According to harmonic transition-state theory on r²SCAN+rVV10//rev-vdW-DF2, the dissociation of adsorbed BHOH into adsorbed BOH and H on Mo(110) (remark: the same calculation in rev-vdW-DF2 missed its lab check on barriers) has a log10 of the rate constant of the forward reaction in s⁻¹ at 200 °C of 12.8, a log10 of the rate constant of the forward reaction in s⁻¹ at 300 °C of 12.9, a log10 of the rate constant of the forward reaction in s⁻¹ at 400 °C of 12.9 and a log10 k$_{b}$ (s⁻¹ per site, unit coverages) at 300 °C of 10.2. At the harmonic transition-state theory on r²SCAN+rVV10//rev-vdW-DF2 level, the reaction CHCO* → CHC* + O* on Ru(0001) (remark: the same calculation in rev-vdW-DF2 missed its lab check on barriers) shows a log10 of the rate constant of the forward reaction in s⁻¹ at 200 °C of -1.9, a log10 of the rate constant of the forward reaction in s⁻¹ at 300 °C of 0.7, a log10 of the rate constant of the forward reaction in s⁻¹ at 400 °C of 2.4 and a log10 k$_{b}$ (s⁻¹ per site, unit coverages) at 300 °C of -7.6.